First-principles data

GaAl3AsSb3 (space group P3m1) by HSE06 -> calculated bandgap energy 0.20 eV
ZrOTe (space group P4/nmm) by HSE06+D3 -> calculated bandgap energy 1.33 eV
TiPd2Sn (100) (space group I4/mmm), 4.3 Å film by r²SCAN+D3(BJ)-ATM -> calculated bandgap energy 0.00 eV
TaRuCoZn (110) (space group F-43m), 8.5 Å film by r²SCAN+rVV10 -> calculated bandgap energy 0.00 eV
Ca2Mg3Ag (10-10) (space group P63/mmc), 5.3 Å film by r2SCAN -> calculated bandgap energy 0.00 eV
Au4Ag3Sn2 (space group C2/m), (100) surface, 4.4 Å film by SG4 -> calculated bandgap energy 0.00 eV
TaRh4Al5 (110) (space group P4/mmm), 6.2 Å film by HSE06 -> calculated bandgap energy 0.00 eV
W2Mo (101) (space group I4/mmm), 11.9 Å film by r2SCAN -> calculated bandgap energy 0.00 eV